Simulation summary

At the r2SCAN+D3(BJ) level, K$_{2}$BiSbO$_{4}$ [C2] (remark: doubtful: it includes the strain energy of another functional's geometry) shows a formation energy from the elements of -1.61 eV/atom.
According to PET-OMAD-S (machine-learned potential), YScTe$_{4}$ [C2/m] has a formation energy from the elements of -1.12 eV/atom.
According to PET-OMat-S (machine-learned potential), Pb$_{4}$Hg$_{2}$Se$_{5}$Te [P$\bar{3}$m1] has a formation energy from the elements of -0.38 eV/atom.
At the r2SCAN level, VMo$_{5}$Ge$_{2}$ [P$\bar{4}$m2] shows a formation energy from the elements of -0.23 eV/atom.
According to r2SCAN, PuPt [R$\bar{3}$m] (remark: not the ground state) has a formation energy from the elements of -0.49 eV/atom.
At the r2SCAN+D3(BJ) level, Ta$_{2}$SiSeTe [P3m1] shows a formation energy from the elements of -0.48 eV/atom.
According to PBEsol, CaK$_{2}$Se$_{2}$ [P$\bar{3}$m1] has a formation energy from the elements of -1.33 eV/atom.
At the r2SCAN level, AlB3N3P [Amm2] shows a formation energy from the elements of -0.44 eV/atom.
According to r2SCAN-L, Rh$_{3}$Ir [P6$_{3}$/mmc] (remark: doubtful: it includes the strain energy of another functional's geometry) has a formation energy from the elements of 0.05 eV/atom.
At the PBEsol+D3(BJ) level, Li$_{3}$ClI$_{2}$ [Imm2] shows a formation energy from the elements of -1.67 eV/atom.
According to r2SCAN, GeSi5 [P2/c] has a formation energy from the elements of 0.00 eV/atom.
According to HSE06+D3(BJ), C18H10S4 [P-1] has a formation energy from the elements of 0.06 eV/atom.